{"formula": "rhombohedral CaNbP2", "sg": "R-3m, No. 166", "xc": "PET-OMAD-S (machine-learned potential)", "softest optical mode frequency at q = 0 (negative if unstable) [cm⁻¹]": 153.4}
{"formula": "rhombohedral Hf3Si4C7", "sg": "R3m, No. 160", "xc": "hybrid DFT (HSE06)", "volume per atom [Å³/atom]": 12.7}
{"formula": "rhombohedral Zn5S4Se", "sg": "R3m, No. 160", "xc": "hybrid DFT (HSE06)", "average electron effective mass [m_0]": 0.18}
{"formula": "rhombohedral PbBi2HfO6", "sg": "R3, No. 146", "xc": "HLE17", "average electron effective mass [m_0]": 0.99}
{"formula": "zinc monoxide (ZnO)", "case": "+4.5% shear strain between [1-100] and [11-20]", "lab value": "unstrained ZnO (P63mc): band gap 3.3 eV (298 K)", "xc": "WC", "theoretical band gap [eV]": 0.64}
{"formula": "tetragonal Ta2Si3C4Ge", "sg": "I-4m2, No. 119", "xc": "revTPSS", "remark": "doubtful: it includes the strain energy of another functional's geometry", "formation energy [eV per atom]": 0.22}
{"formula": "tetragonal LiAsN2", "sg": "I-42d, No. 122", "xc": "PET-MAD-S 1.6 (machine-learned potential)", "formation energy [eV per atom]": -0.26}
{"formula": "rhombohedral SrCaPI", "sg": "R3m, No. 160", "xc": "DFT-PBEsol", "B0 [GPa]": 34}
{"formula": "cubic CsRbKBi", "sg": "F-43m, No. 216", "xc": "PBEsol+D3", "remark": "doubtful", "hole effective mass (harmonic mean over directions) [m_0]": 0.645}
{"formula": "rhombohedral Zn2SeS", "sg": "R3m, No. 160", "xc": "MACE-MPA-0 (machine-learned potential)", "softest optical mode frequency at q = 0 (negative if unstable) [cm⁻¹]": -100.4}
{"formula": "tetragonal CoNiAg4", "sg": "P4/mmm, No. 123", "case": "on the lattice of CoNiCu4", "xc": "DFT (r2SCAN)", "average nearest-neighbor distance [Å]": 2.462, "mean distance between the silver site and the 12 closest atoms [Å]": 2.531}
{"formula": "LaCuO2", "sg": "P63/mmc", "lab value": "LaCuO2 (delafossite, rhombohedral, R-3m): bulk modulus 154 GPa (powder, high-pressure XRD)", "xc": "WC", "B0 [GPa]": 115}